DFT results

N2H4 adsorbed on the hydroxylated (0001) surface of α-Al2O3, with 15.3 bridging OH groups per nm², coverage 0.73 per nm², intact by r2SCAN+rVV10 -> net Bader charge on the adsorbate 0.04 e, vacuum level shift on adsorption -0.52 eV
NH3 adsorbed on amorphous SiO2 with 2.1 OSiMe3 and 2.1 OH per nm², coverage 0.69 per nm², intact by r2SCAN+rVV10 (remark: distant slab atoms move, so it may depend on the cell's size; one small patch, and a learned potential made the glass; the surface is metastable, as it has a lower form) -> net Bader charge on the adsorbate 0.07 e, vacuum level shift on adsorption -0.18 eV
N(CH3)2/β-Mo2N(001) (mixed Mo/N termination) by rev-vdW-DF2 -> net Bader charge on the adsorbate -0.51 e, work function change on adsorption (one adsorbate per 1.08 nm²) -0.32 eV, highest harmonic wavenumber of the adsorbate 3025 cm-1
CH3NH/t-MoSi2(112) (Si-terminated) by rev-vdW-DF2 -> net Bader charge on the adsorbate -0.73 e, work function change on adsorption (one adsorbate per 1.24 nm²) -0.36 eV, highest harmonic wavenumber of the adsorbate 3461 cm-1
SiF2CH3 adsorbed on Si-terminated Mo3Si(110) by rev-vdW-DF2 -> net Bader charge on the adsorbate -0.24 e, work function change on adsorption (one adsorbate per 1.35 nm²) 0.48 eV, highest harmonic wavenumber of the adsorbate 3018 cm-1
EtSH adsorbed on bare amorphous InGaZnO4, coverage 0.86 per nm², intact by r2SCAN+rVV10 (remark: one small patch, and a learned potential made the glass; at best metastable, as a reacted form is lower in r2SCAN+rVV10) -> net Bader charge on the adsorbate 0.13 e, vacuum level shift on adsorption -0.56 eV
PH3 on clean monoclinic HfO2(-111), coverage 0.76 per nm², intact by r2SCAN+rVV10 -> net Bader charge on the adsorbate 0.08 e, vacuum level shift on adsorption -0.50 eV
O3 on a free-standing MoS2 monolayer, coverage 0.72 per nm², intact by r2SCAN+rVV10 (remark: at best metastable, as a reacted form is lower in r2SCAN+rVV10) -> net Bader charge on the adsorbate -0.11 e, vacuum level shift on adsorption 0.11 eV
SbH3 adsorbed on the bare (111) facet of Cu, coverage 1.14 per nm², intact by r2SCAN+rVV10 (remark: at best metastable, as a reacted form is lower in r2SCAN+rVV10) -> net Bader charge on the adsorbate 0.21 e, work function change on adsorption -0.68 eV
CH adsorbed on I-precovered Ru(0001) with 5.9 I atoms per nm², 1.02 nm² cell by rev-vdW-DF2 -> net Bader charge on the adsorbate -0.48 e, work function change on adsorption 0.08 eV, highest harmonic wavenumber of the adsorbate 2961 cm-1
CHC adsorbed on Al/Sc-terminated Al3Sc(111) precovered with 13.8 Al per nm², 1.16 nm² cell by rev-vdW-DF2 -> net Bader charge on the adsorbate -3.17 e, work function change on adsorption -0.15 eV, highest harmonic wavenumber of the adsorbate 2943 cm-1
CF3 on Ir(211) by rev-vdW-DF2 -> net Bader charge on the adsorbate -0.36 e, work function change on adsorption (one adsorbate per 1.09 nm²) 0.35 eV, highest harmonic wavenumber of the adsorbate 1056 cm-1
adsorbed CCHCHCHCC on Si–Ti-terminated C54-TiSi2(131) (lattice constants ordered a < b < c) by rev-vdW-DF2 -> net Bader charge on the adsorbate -3.94 e, work function change on adsorption (one adsorbate per 1.11 nm²) -0.09 eV, highest harmonic wavenumber of the adsorbate 3081 cm-1
CH2(ads) on TaSi2(10-12) with Si termination by rev-vdW-DF2 (remark: the surface itself rearranges) -> net Bader charge on the adsorbate -1.13 e, work function change on adsorption (one adsorbate per 1.53 nm²) -0.14 eV, highest harmonic wavenumber of the adsorbate 3003 cm-1
Rh(CH2CHCH2)3 adsorbed on Rh(111) precovered with 5.7 CO per nm², 1.57 nm² cell by rev-vdW-DF2 -> net Bader charge on the adsorbate 0.65 e, work function change on adsorption -2.10 eV, highest harmonic wavenumber of the adsorbate 3134 cm-1
TiN(111) with 1 ML O on the next N sites, H on 1/3 of the O, and adsorbed Mo(C6H6)2, coverage 1.08 per nm², intact by r2SCAN+rVV10 (remark: an idealized termination) -> net Bader charge on the adsorbate 0.16 e, work function change on adsorption -0.63 eV
SiH3SiH adsorbate on the Ni/Si-terminated NiSi(111) facet by rev-vdW-DF2 (remark: some starts fell apart, so it may be short-lived) -> net Bader charge on the adsorbate 0.05 e, work function change on adsorption (one adsorbate per 1.16 nm²) -0.12 eV, highest harmonic wavenumber of the adsorbate 2149 cm-1
AlCl3/F-covered AlN(0001), 3 F per 4 top Al, coverage 1.00 per nm², intact by r2SCAN+rVV10 (remark: partly dissociated, with a bond stretched by over 18%; the slab has an unscreened polarization field; at best metastable, as a reacted form is lower in r2SCAN+rVV10; a bond of the surface opens) -> net Bader charge on the adsorbate 0.14 e, vacuum level shift on adsorption 0.86 eV
atomic O adsorbed on Al/Ni-terminated NiAl(110) precovered with 4.3 CO per nm², 0.94 nm² cell by rev-vdW-DF2 -> net Bader charge on the adsorbate -1.53 e, work function change on adsorption 0.07 eV, highest harmonic wavenumber of the adsorbate 514 cm-1
Mo(CO)3(ads) on Mo5Si3(110) with Si termination by rev-vdW-DF2 -> net Bader charge on the adsorbate -0.57 e, work function change on adsorption (one adsorbate per 1.01 nm²) 0.50 eV, highest harmonic wavenumber of the adsorbate 1977 cm-1
atomic H adsorbed on Ni(111) by rev-vdW-DF2 -> net Bader charge on the adsorbate -0.24 e, work function change on adsorption (one adsorbate per 0.85 nm²) 0.01 eV, highest harmonic wavenumber of the adsorbate 1125 cm-1
aniline adsorbed on bare rutile TiO2(110), coverage 0.87 per nm², intact by r2SCAN+rVV10 -> net Bader charge on the adsorbate 0.15 e, vacuum level shift on adsorption -0.85 eV
CH3 adsorbed on the Mo(110) surface with 5.3 preadsorbed CH3 per nm², 1.12 nm² cell by rev-vdW-DF2 -> net Bader charge on the adsorbate -0.55 e, work function change on adsorption 0.06 eV, highest harmonic wavenumber of the adsorbate 2838 cm-1
Ta(CH3O)2(ads) on Al3Ta(110) with Al termination by rev-vdW-DF2 -> net Bader charge on the adsorbate -0.51 e, work function change on adsorption (one adsorbate per 1.4 nm²) -0.40 eV, highest harmonic wavenumber of the adsorbate 3011 cm-1